BiSbTe3 (space group P21/m, no. 11), two-dimensional (2D) nanosheet, thickness of 2 layers; HSE06@PBE; IP: 4.8 eV
Al2NP(11-20) surface (space group P3m1, no. 156), 5.2 Å slab; HSE06; theoretical smallest direct gap: 2.490 eV
ordered Hf0.5Zr0.5N(11-20) surface (space group P-6m2, no. 187), 6.2 Å slab; LDA; average nearest-neighbor distance ⟨d_NN⟩: 2.114 angstrom; z_max − z_min of the slab's atomic positions: 4.666 angstrom; minimum distance between any two atoms: 2.050 angstrom
ordered Ga0.8Al0.2As (space group R3m, no. 160), neutral vacant As site (site 4 of 5), calculated in a cell of 30 atoms; GGA-PBE; average displacement of first-nearest-neighbor atoms away from the defect site: -0.192 angstrom; maximum atomic displacement in the host lattice: 0.469 angstrom